{"formula": "low quartz (silica)", "case": "vacant Si site (Va_Si), charge -3, spin 1/2, about C1 symmetry, nucleus: Si with 4 O at 1.61 to 1.62 Å, part of the defect, 3.88 Å from the atom with the most spin", "xc": "PBEsol on HSE06 geometries", "remark": "HSE06, which gave the structure, may spread the hole too far; the isotropic part lacks core polarization", "²⁹Si isotropic hyperfine coupling constant [MHz]": 0.04, "b(²⁹Si) (A∥ = a + 2b) [MHz]": -0.21}
{"formula": "silicon-I", "case": "substitutional Be (Be_Si), charge -1, spin 1/2, about C3v symmetry, nucleus: Si with 3 Si at 2.36 Å and 1 Be at 2.37 Å, with the most spin", "xc": "r2SCAN on HSE06 geometries", "remark": "probably depends on the cell's size; the isotropic part lacks core polarization", "²⁹Si isotropic hyperfine coupling constant [MHz]": -97.9, "b(²⁹Si) (A∥ = a + 2b) [MHz]": -22.3}
{"formula": "4H-silicon carbide", "case": "F–vacancy defect pair (F_C–Va_Si), 4H polytype, charge +1, spin 1, on the hexagonal site of Si and the quasi-cubic site of C, about Cs symmetry, nucleus: Si with 4 C at 1.83 to 1.90 Å, 1.83 Å from the atom with the most spin, mean of 2 alike, the higher in isotropic coupling's size of 2 such", "xc": "r2SCAN on HSE06 geometries", "remark": "the isotropic part lacks core polarization", "²⁹Si isotropic hyperfine coupling constant [MHz]": 10.9, "b(²⁹Si) (A∥ = a + 2b) [MHz]": -0.45}
{"formula": "β-Si3N4", "sg": "P63/m", "case": "Mg on Si's site, charge 0, spin 1, about Cs symmetry, nucleus: Si with 4 N at 1.65 to 1.77 Å, 3.56 Å from the atom with the most spin, mean of 2 alike", "xc": "r2SCAN on HSE06 geometries", "remark": "the isotropic part lacks core polarization", "²⁹Si isotropic hyperfine coupling constant [MHz]": 3.56, "b(²⁹Si) (A∥ = a + 2b) [MHz]": -0.17}